First-principles data

PdAu₂Ag₅ (Pbam), nickel at the silver position (site 1 of 3), with 10% nickel by HSE -> DOS within ~0.4 eV of E_F 0.285 states/eV per atom
SnSi₇C₈ (Pmm2) by optB88-vdW (remark: doubtful: it includes the strain energy of another functional's geometry) -> enthalpy of formation -0.14 eV atom⁻¹
MnFeSn₄ (I422) by GGA-PBEsol -> DOS within ~0.2 eV of E_F 0.628 states/eV per atom, spin polarization near E_F -36.26 %, maximum local spin moment 2.188 Bohr magnetons
KNaZnO₂ (C2/c) by HSE -> enthalpy of formation -1.38 eV atom⁻¹
WO3 (P63/mcm), neutral O vacancy (next to 1 W), 24-atom cell, O-rich by r²SCAN -> ΔE_f 4.84 eV
Au₈Sn (I4/mmm) by HSE -> calculated E_g 0.00 eV
Cu₃Ga₃Se₂Te₄ (Cc), phosphorus at the selenium position (site 1 of 2), substitution level 1/4 by GGA-PBEsol -> calculated largest energy gap near the Fermi level 0.263 eV, calculated ε(lowest unoccupied) − ε(highest occupied) 0.000 eV
Sc₂PtSn (P2₁/m) by GGA-PBEsol -> mean atomic volume 20.2 Å³/atom
Zr₂Ta₃Ir (P6₃/mmc) by r²SCAN -> calculated E_g 0.00 eV
HfTi₂N₂ (Immm), (100) slab, 4.6 Å thick film by r2SCAN+D3(BJ)-ATM+SOC -> DOS within ~0.2 eV of E_F 0.727 states/eV per atom
Rb₅Hg₁₉ (I4/m), gold at the mercury position (4-fold site), substitution level 1/19 by GGA-PBEsol -> DOS within ~0.4 eV of E_F 0.342 states/eV per atom
SrAg₂GeSi (I4mm), (100) slab, 6.6 Å thick film by GGA-PBEsol -> calculated E_g 0.00 eV
Mn3Ga4 (R-3m), neutral Ga-on-Mn antisite (11-fold site), 28-atom cell by HSE -> DOS within ~0.4 eV of E_F 0.339 states/eV per atom, spin polarization near E_F -21.53 %, total magnetization of the cell 36.6 Bohr magnetons, maximum local spin moment 3.689 Bohr magnetons
Mg₃NiO₄ (Pm-3m), bismuth at the nickel position, substitution level 1/8 by optPBE-vdW (remark: doubtful: it includes the strain energy of another functional's geometry) -> substitution energy E_sub 3.14 eV
SrPt3Al2 (P6/mmm), Si substituting for Al, 25% Si by r²SCAN (remark: doubtful) -> DOS within ~0.4 eV of E_F 0.296 states/eV per atom
Sc₄PtAu₃ (Pmmm) by GGA-PBEsol -> DOS within ~0.4 eV of E_F 0.772 states/eV per atom